Simulation summary

According to r2SCAN+rVV10//rev-vdW-DF2, HfCl bound to the Si-terminated (210) face of HfSi (unit cell with b < c < a) (remark: the same calculation in rev-vdW-DF2 missed its lab check) has a formation energy (reference species: Hf(s), HCl(g), H2(g)) of -1.26 eV. At the r2SCAN+rVV10 level, the band of the bend of OH bonded to Si (mixed with the motion of the slab's own bonds; Si-O stretch of OH bonded to Si; 2 modes per cell) at the reacting site before the step O-H* + RuCp2 → O-Ru(C5H5)* + CpH on α-cristobalite SiO2(101) with 4.9 single silanols per nm² (1.6 nm² cell) shows a weight of the assigned motion in the band of 54 %. At the PBE0-D3(BJ)//ωB97X-D3(BJ) level, an intermediate of the gas-phase reaction Hf(CH3O)(MeCp)2(CH3) + cyclo[NHSiH2NHSiH2] → Hf(NHSiH2NHSiH2OCH3)(MeCp)2(CH3) (singlet, with both the old and the new bonds; second reactant: a molecular model of a silazane ring of two Si; surface modeled: silicon nitride) (remark: not checked against measurements; a structure keeps a stray imaginary mode) shows an enthalpy relative to the separated reactants at 298 K of -63.9 kJ mol⁻¹. At the B2GP-PLYP-D3(BJ)//ωB97X-D3(BJ) level, the gas-phase ion-pair formation e⁻ + AlH(NiPr2) → AlH⁻ + NiPr2⁺ (rearranged) + e⁻ (remark: not checked against measurements) shows a thermochemical threshold Eth(0 K) of 7.43 eV. According to RPBE//r2SCAN+rVV10, initially unpassivated copper (110) surface with sulfur adsorbed to an areal density of 16.7 atoms/nm² (0.72 nm² cell) (remark: a rebuilt layer, which a real surface needn't reach; r2SCAN+rVV10 missed its lab check on level shifts) has a WF of 5.08 eV and a change in surface work function compared with the surface before modification of 0.78 eV. At the B2GP-PLYP-D3(BJ)//ωB97X-D3(BJ) level, gaseous IrHCl2 (name: dichlorohydridoiridium) (remark: the singlet is spin-contaminated, so the true gap is probably about twice this) shows a S–T gap E_singlet − E_triplet (without ZPVE) of 0.27 eV. At the PBEsol ΔSCF on r2SCAN geometries level, P substituting for O (P_{O}) in InGaZnO4 (No. 10) (Ga and Zn ordered in rows, charge +1, on the O site with 2 Ga at 1.90 Å and 2 Zn at 1.99 to 2.34 Å, atom: O with 1 P at 1.71 Å and 1 In at 2.13 Å, 1.7 Å from the defect) (remark: such values missed their lab check) shows an oxygen 1s core-electron binding energy minus its value at the same site in the defect-free lattice of 1.18 eV and an O 1s core-level binding energy shift relative to the average over O sites in the perfect crystal of 0.94 eV. According to ωB97M-V/C-PCM//B3LYP-D4, the wet-etch step in which aqueous NH2OH, reacting through its O, breaks the Si-O bond of Si(OH)2F-OSiH3 (cluster model for SiO2) (3 further explicit waters, etchant at 1 mol/L, associative path) (remark: this method missed its lab check) has a ΔGPC relative to isolated reactants (T = 25 °C) of 30.8 kJ mol⁻¹.